DFT results

crystal	case	theory	remark	mean F-Ge ICOHP for added fluorine bonded to 1 Ge [eV]	mean ICOBI per F–Ge bond, added F with 1 Ge neighbors
Ge(100) 2×1 with both atoms of every dimer bearing one H, and F in place of 1.6 H per nm²	lateral cell area of 1.28 nm²	r2SCAN+rVV10	from a provisional projection	-6.69	0.66